DFT results

## cesium actinium lanthanum selenide Cs2AcLaSe4 in P2/m
HSE06 results
isotropic aggregate VS: 1.849 km s⁻¹
ΘD (elastic): 182.6 K

## Li3Ti3Ir3Sn2Si in Imm2
PET-OMat-S (machine-learned potential) results
isotropic aggregate VS: 2.771 km s⁻¹
ΘD (elastic): 373.3 K

## GaAl3PN3 in Pm
PBEsol results
isotropic aggregate VS: 4.760 km s⁻¹
ΘD (elastic): 678.0 K

## Li3Cu in Pmm2
HSE06 results
isotropic aggregate VS: 1.883 km s⁻¹
ΘD (elastic): 252.8 K

## beryllium zinc mercury telluride BeZnHgTe3 in Cc
PBEsol results
isotropic aggregate VS: 1.913 km s⁻¹
ΘD (elastic): 210.4 K

## indium aluminum antimonide In2Al5Sb7 in R3m
PBEsol results
isotropic aggregate VS: 2.364 km s⁻¹
ΘD (elastic): 250.5 K

## Ti4MoWAl6 intermetallic in C2/m
N12 results
isotropic aggregate VS: 3.199 km s⁻¹
ΘD (elastic): 427.5 K

## barium palladium oxide BaPdO3 in C2/m
PBEsol results
isotropic aggregate VS: 2.155 km s⁻¹
ΘD (elastic): 294.5 K

## ScPdCuNi3 intermetallic in R3m
PET-OMat-S (machine-learned potential) results
isotropic aggregate VS: 2.932 km s⁻¹
ΘD (elastic): 413.5 K

## sodium manganese tin sulfide Na2MnSnS4 in I-4
r2SCAN results
isotropic aggregate VS: 1.755 km s⁻¹
ΘD (elastic): 200.2 K

## NiPtCu8 intermetallic in P4/m
PET-OMat-S (machine-learned potential) results
isotropic aggregate VS: 2.252 km s⁻¹
ΘD (elastic): 328.2 K

## Cd3HgSeS2Te in Cm
PBEsol results
isotropic aggregate VS: 1.560 km s⁻¹
ΘD (elastic): 172.7 K

## Sr2Li2CoO2S2 in I4/mmm
PBEsol results
isotropic aggregate VS: 3.325 km s⁻¹
ΘD (elastic): 441.6 K

## GaAl3As3Sb in R3m
PBEsol results
isotropic aggregate VS: 2.945 km s⁻¹
ΘD (elastic): 336.7 K

## Fr2PIBr4 in I4mm
PBEsol results
isotropic aggregate VS: 1.094 km s⁻¹
ΘD (elastic): 105.7 K

## Mg4S2SeTe in Pm
PBEsol results
isotropic aggregate VS: 2.220 km s⁻¹
ΘD (elastic): 251.8 K